At the DFT (PBEsol) level, the (100) facet of orthorhombic TiPdSi2 (titanium palladium silicide) (space group Pmn21) (slab thickness = 3.9 Å) shows a specific surface energy of 1.5 J m⁻². At the PET-OMat-S (machine-learned potential) level, the (110) surface of TiRuNiAl (space group P4mm) (8.7 Å film) shows a specific surface energy of 1.9 J m⁻².